DFT results

| compound | symmetry | theory | remark | result |
|---|---|---|---|---|
| strontium zirconium fluoride (Sr₂ZrF₈) | C2/m | r2SCAN meta-GGA | - | Pugh's ratio B/G 1.90; longitudinal sound velocity vL 4.73 km s⁻¹; transverse sound velocity 2.63 km s⁻¹; average sound velocity 2.93 km s⁻¹; θ_Debye 367 K; κ_min 0.99 W m⁻¹ K⁻¹ |
| intermetallic Pd₂PtCu | Cmmm | r2SCAN meta-GGA | metallic, and in good metals electrons carry most of the heat | electronic thermal conductivity κe at room temperature estimated using the Wiedemann-Franz law 100 W m⁻¹ K⁻¹; Pugh's ratio B/G 2.91; longitudinal sound velocity vL 4.65 km s⁻¹; transverse sound velocity 2.25 km s⁻¹; average sound velocity 2.53 km s⁻¹; θ_Debye 311 K; κ_min 0.87 W m⁻¹ K⁻¹ |
| ordered Hf₁.₅Zr₀.₅Pd | P4mm | r2SCAN meta-GGA | - | abs. cross section per particle volume (small sphere in water, 400–700 nm) 14 μm²/μm³; abs. cross section per particle volume (small sphere in water, 700–1350 nm) 4.5 μm²/μm³ |
| thallium barium molybdenum bromide (Tl₂BaMoBr₈) | P2/m | r2SCAN+U+rVV10 | - | ΔHf -1.19 eV per atom |